DFT results

When Ag2MnCl5 (P1, triclinic) is calculated with HSE06, the mean atomic volume is 28.7 Å³/atom.

When Cu2FeCrO4 (P2/m, monoclinic) is calculated with r2SCAN+U (remark: the magnetic order is undecided), the maximum local magnetic moment is 3.99 μ_B, the Js is 0.26 T and the energy by which FM order is favored over the best competing order is -21.7 meV per magnetic atom.

When ScNbSe4 (P3, trigonal) is calculated with r2SCAN+rVV10, the E_f is -1.28 eV atom⁻¹.

When V4C3N (R-3m, rhombohedral) is calculated with r²SCAN, the E_f is -0.67 eV atom⁻¹.